DFT results

AlN:Zn,Ti (8.33 and 8.33 cat%, respectively), layered hexagonal structure with the layers fixed flat, εxx = εyy = +1% referred to the wurtzite phase's (0001) plane, one SQS realization, Al40Zn4Ti4N48; r2SCAN+rVV10; average effective coordination number of Al 3.7; average bond distance of Al to its bonded neighbors 1.854 angstrom; average effective coordination number of Zn 3.6; average bond distance of Zn to its bonded neighbors 1.949 angstrom; average effective coordination number of Ti 4.1; average bond distance of Ti to its bonded neighbors 1.911 angstrom
zinc blende Al0.67Sc0.33N co-doped with 2.08% Zn and 2.08% Si on the cation sites, fully relaxed Al30Sc16SiZnN48 supercell, one special quasi-random structure; r2SCAN+rVV10; average effective coordination number of Al 4.0; average bond distance of Al to its bonded neighbors 1.909 angstrom; average effective coordination number of Sc 4.0; average bond distance of Sc to its bonded neighbors 2.072 angstrom; average effective coordination number of Zn 4.0; average bond distance of Zn to its bonded neighbors 2.046 angstrom
AlN:Ca,Ti (8.33 and 8.33 cat%, respectively), layered hexagonal structure with the layers fixed flat, εxx = εyy = -2% referred to the wurtzite phase's (0001) plane, one SQS realization, Al40Ca4Ti4N48; r2SCAN+rVV10; average effective coordination number of Al 3.2; average bond distance of Al to its bonded neighbors 1.788 angstrom; average effective coordination number of Ca 4.2; average bond distance of Ca to its bonded neighbors 2.111 angstrom; average effective coordination number of Ti 3.8; average bond distance of Ti to its bonded neighbors 1.881 angstrom
AlN:Zn,W (12.5 and 4.17 cat%, respectively), layered hexagonal structure with the layers fixed flat, fully relaxed Al40Zn6W2N48 supercell, one special quasi-random structure; r2SCAN+rVV10; average effective coordination number of Al 4.4; average bond distance of Al to its bonded neighbors 1.940 angstrom; average effective coordination number of Zn 4.5; average bond distance of Zn to its bonded neighbors 2.060 angstrom; average effective coordination number of W 4.4; average bond distance of W to its bonded neighbors 1.924 angstrom
Pca2₁ ZrO2 with 12.5% Al on cation sites, compensated by vacancies on 3.12% of O sites, (001) layer biaxially strained by -2%, one Zr28Al4O62 quasirandom cell, no configurational averaging; r2SCAN+rVV10 (remark: the polar phase is strongly distorted); average effective coordination number of Al 5.2; average bond distance of Al to its bonded neighbors 1.885 angstrom; average effective coordination number of Zr 6.5; average bond distance of Zr to its bonded neighbors 2.119 angstrom; average effective coordination number of O 3.2; average bond distance of O to its bonded neighbors 2.081 angstrom
zinc blende AlN co-doped with 8.33% Be and 8.33% Ti on the cation sites, fully relaxed Al40Be4Ti4N48 supercell, one special quasi-random structure; r2SCAN+rVV10; average effective coordination number of Al 4.0; average bond distance of Al to its bonded neighbors 1.888 angstrom; average effective coordination number of Ti 4.0; average bond distance of Ti to its bonded neighbors 1.911 angstrom; average effective coordination number of Be 3.8; average bond distance of Be to its bonded neighbors 1.823 angstrom
layered hexagonal Al0.75Sc0.25N with Zr donors on 6.25% of the cation sublattice and compensating metal-site vacancies on 2.08% of it, flat layers imposed, εxx = εyy = +2% referred to the wurtzite phase's (0001) plane, one SQS realization, Al32Sc12Zr3N48; r2SCAN+rVV10; average effective coordination number of Al 4.0; average bond distance of Al to its bonded neighbors 1.914 angstrom; average effective coordination number of Sc 4.6; average bond distance of Sc to its bonded neighbors 2.081 angstrom; average effective coordination number of Zr 4.6; average bond distance of Zr to its bonded neighbors 2.076 angstrom
HfO2 (polar orthorhombic, No. 29) doped with Al on 3.12% of cation sites and H on 1.56% of anion sites, fully relaxed Hf31AlO63H supercell, one special quasi-random structure; r2SCAN+rVV10; average effective coordination number of Al 5.8; average bond distance of Al to its bonded neighbors 1.954 angstrom; average effective coordination number of Hf 6.7; average bond distance of Hf to its bonded neighbors 2.126 angstrom; average effective coordination number of O 3.4; average bond distance of O to its bonded neighbors 2.120 angstrom
zinc blende Al0.75Sc0.25N co-doped with 2.08% Mg and 2.08% Zr on the cation sites, fully relaxed Al34Sc12ZrMgN48 supercell, one special quasi-random structure; r2SCAN+rVV10; average effective coordination number of Al 4.0; average bond distance of Al to its bonded neighbors 1.908 angstrom; average effective coordination number of Sc 4.0; average bond distance of Sc to its bonded neighbors 2.067 angstrom; average effective coordination number of Mg 4.0; average bond distance of Mg to its bonded neighbors 2.052 angstrom
wurtzite Al0.67Sc0.33N with As on 8.33% of the anion sites, stress-free, one quasi-random Al32Sc16N44As4 cell; r2SCAN+rVV10; average effective coordination number of Al 3.7; average bond distance of Al to its bonded neighbors 1.913 angstrom; average effective coordination number of Sc 3.8; average bond distance of Sc to its bonded neighbors 2.117 angstrom; average effective coordination number of N 3.8; average bond distance of N to its bonded neighbors 1.950 angstrom
h-BN-like bulk Al0.67Sc0.33N (layers kept flat) with 8.33% cation-site Si and 8.33% anion-site C substitution, fully relaxed Al28Sc16Si4C4N44 supercell, one special quasi-random structure; r2SCAN+rVV10; average effective coordination number of Al 4.5; average bond distance of Al to its bonded neighbors 1.974 angstrom; average effective coordination number of Sc 4.8; average bond distance of Sc to its bonded neighbors 2.115 angstrom; average effective coordination number of Si 3.8; average bond distance of Si to its bonded neighbors 1.854 angstrom
layered hexagonal (held flat) AlN with Sb on 8.33% of the cation sites, stress-free, one quasi-random Al44Sb4N48 cell; r2SCAN+rVV10; average effective coordination number of Al 4.5; average bond distance of Al to its bonded neighbors 1.954 angstrom; average effective coordination number of Sb 4.3; average bond distance of Sb to its bonded neighbors 2.191 angstrom; average effective coordination number of N 4.4; average bond distance of N to its bonded neighbors 1.961 angstrom